Compound  Space group  System  Theory  Remark  Result
In atom inserted into amorphous CaMgSi$_2$O$_6$  -  charge state +3, averaged over the lowest-energy site in each cell  r2SCAN  a learned potential made the glass  Bader partial charge of indium 2.01 e; spin moment of the whole cell (N↑ − N↓) 0.0 μ_B
monoclinic HfO$_2$  P2$_1$/c  In–S defect pair ($\mathrm{In_{Hf}}$–$\mathrm{S_{O}}$), charge -1, on the O site with 3 Hf at 2.04 to 2.14 Å, atom: In with 5 O at 2.08 to 2.35 Å and 1 S at 2.32 Å, part of the defect  r2SCAN  -  In Bader charge q (ground state) 1.86 e
indium in place of an molybdenum atom in amorphous Mo$_2$C  -  unweighted average over sites  r2SCAN  a learned potential made the glass  Bader partial charge of indium 0.21 e; Bader atomic volume of In 15.9 Å³; magnetic moment per In atom 0 μ_B; d$_{NN}$ of In 2.42 angstrom
diamond-cubic Ge  Fd$\bar{3}$m  As–In defect pair ($\mathrm{As_{Ge}}$–$\mathrm{In_{Ge}}$), at the measured lattice, charge 0, atom: In with 3 Ge at 2.55 to 2.56 Å and 1 As at 2.62 Å, part of the defect  r2SCAN  -  In Bader charge q (ground state) 0.47 e